Calculations on an extra He atom in amorphous Ta4N5 (in one cell, at the highest saddle of the easiest endless path, with nearby atoms N 1.95, N 1.96, Ta 2.15, N 2.19, N 2.23, Ta 2.28, Ta 2.63, Ta 2.71 Å away) with r²SCAN (remark: a learned potential made the glass) yield an AIM charge of He of -0.07 e, an est. partial vol. of He of 7.0 Å^3 and a largest displacement magnitude among host atoms (on N) of 0.85 Å.
With r²SCAN, we obtain for an O atom (bonded to 4 In; 3.23 Å from the defect) at interstitial H (charge +1; as a hydroxyl; nearest metals In at 2.6 Å, In at 2.8 Å, In at 2.9 Å, In at 2.9 Å and In at 3.1 Å) in amorphous In-Zn oxide (In:Zn = 5:1) (remark: not checked against measurements; a learned potential made the glass; without the cell's charged background, about 0.2 eV higher per unit of positive charge; with the core hole its sign may differ) an initial-state contribution to the O 1s binding energy shift from the average over O atoms in the defect-free film of 0.22 eV and an initial-state contribution to the O 1s binding energy shift, referenced to the same atom with no defect present of 0.34 eV.
Calculations on the recoil ejection of F from the surface of hydrogen-terminated silicon (110) surface (one H per topmost atom) after uptake of 4.8 HF per square nanometer (PKA: outermost F with 1 F–Si bond to the surface, E_PKA = 8.576 eV, direction: outward normal, cell: 1.25 nm², temperature: 0 K, one trajectory) with r2SCAN molecular dynamics yield a peak restoring force on F of 4.55 eV/Å, an upward shift of the fluorine atom where the force is largest of 0.45 Å, an exit angle relative to the surface normal as the fluorine breaks free of 18 deg, an in-plane Ek of the F recoil as it escapes the surface of 0.14 eV, a lattice kinetic energy as the departing F atom clears the slab of 0.54 eV and a max atomic displacement (slab atoms, at the time of F escape) of 0.77 Å.
With r2SCAN+rVV10, we obtain for the reaction Si3H8(g) → Si2H5* + SiH3* (dissociative adsorption; Si2H5 goes to the Ge rest atom and SiH3 to the Ge adatom) at an adatom and the nearest rest atom (bare Ge and bare Ge) on clean Ge(111)-2×2 with adatoms (1.66 nm² cell) (remark: not checked against measurements) an E_ads before reaction (negative = bound) of -0.46 eV and a reaction energy from separated reactants to product of -1.43 eV.
Calculations on Al on Hf's site next to F on O's site in HfZrO4 (Pc) (polar orthorhombic phase, Hf and Zr in alternate (001) planes, charge +1, spin 1/2, on the O site with 2 Hf and 1 Zr at a mean 2.11 Å, about C1 symmetry, nucleus: Zr with 7 O at 2.02 to 2.43 Å, 2.43 Å from the atom with the most spin) with DD-PBE0 on HSE06 geometries (remark: a lower, rearranged state exists; the isotropic part lacks core polarization) yield a Zr-91 spin-dipolar hyperfine constant A_dip (A∥ = A_iso + 2A_dip) of 0.35 MHz.
With r2SCAN+rVV10, we obtain for a free-standing (001) film of 6 cation layers cut from polar orthorhombic (Pca21) ZrO2 (polar axis c, 1×2 cell, with 2 × (OH⁻ added on the positive face and H⁺ added on the negative face), doped with 1 N for O and 1 F for O per 53 Å² cell, dopants in the middle layers) (remark: not checked against measurements; sensitive to the arrangement of H; its sign can depend on which middle layer the dopants took) a vacuum-level step change ΔΔE_vac (doped minus undoped, positive minus negative side of the polarisation) of -0.13 eV.
With ωB97X-D3(BJ), we obtain for the gas-phase ligand-exchange reaction SiHCl3 + SiF4 → SiHCl2F + SiClF3 an activation entropy at 298 K and 1 bar relative to the separated reactants on the singlet surface of -159.2 J/(mol K) and a zero-point energy correction to the activation enthalpy from separated reactants (singlet pathway) of 1.6 kJ mol⁻¹.
Calculations on the (Ag_Zn–Ga_Zn) defect complex in wurtzite ZnO (charge +1, spin 1/2, about C1 symmetry, nucleus: Ag with 4 O at 2.08 to 2.43 Å, part of the defect and with the most spin) with PBEsol on HSE06 geometries yield a N↑ − N↓ in the atom's Voronoi cell of 0.337 electrons.
Calculations on diffusion of the pair of substitutional O and a vacancy on N sites along the Σ13 (31-40) twin boundary in WC-type TaN with r²SCAN (remark: not checked against measurements) yield a [0001] migration barrier of 4.77 eV, a [5-720] migration barrier of 5.89 eV, a migration barrier along the easiest direction, referenced to bulk of 0.69 eV and a migration barrier in the easiest direction minus the bulk's, plus the segregation energy of -3.17 eV.
With r2SCAN+rVV10, we obtain for La/H co-substituted polar orthorhombic Hf0.5Zr0.5O2, La at 3.12% of the cation sublattice and H at 1.56% of the anion sublattice (zero stress, one Zr16Hf15LaO63H special quasirandom structure (SQS)) a ⟨ε^S⟩, static relative permittivity of 23.1, a static dielectric tensor component ε11 at fixed strain, with 1 along the long axis a of 20.2, an ε22^S (static) of 24.8 and a κ along the polar axis c (static, fixed strain) of 24.5.
Calculations on the band of the Si-O stretch of OH bonded to Si (mixed with the bend of OH bonded to Si; motion of the slab's own bonds; the lower in wavenumber of 2 such; 2 modes per cell) at the reacting site before the step O-MoOCl3* + NH3 → O-MoOCl2(NH2)* + HCl (earlier: MoOCl4 binds at O-H and loses Cl as HCl) on α-cristobalite SiO2(101) with 4.9 single silanols per nm² (1.6 nm² cell) with GGA-PBEsol (remark: not checked against measurements; less sure, as it couples to atoms that were held; rough, from few k-points) yield an IIR per cell (in-plane, x + y) of 820 km/mol.
With HSE06 on r2SCAN geometries, we obtain for an O atom (bonded to 3 In and 1 Zn; 3.03 Å from the defect) at interstitial H (charge +1; as a hydroxyl; nearest metals In at 2.7 Å, In at 2.8 Å, Zn at 2.8 Å, In at 2.9 Å and In at 3.1 Å) in amorphous indium zinc oxide with an atomic In:Zn ratio of 2:1 (remark: such values missed their lab check; a learned potential made the glass; the sign means little, as η is near 1) a ¹⁷O quadrupolar coupling constant C_Q of -2.76 MHz.